rev-vdW-DF2 predicts that adsorbed MoOI₄ on the Mo–Si-terminated t-MoSi₂(110) surface (t = tetragonal) has a maximum Mo–I bond distance in the adsorbate of 3.03 angstrom and an intra-adsorbate Mo–O bond length of 2.17 angstrom.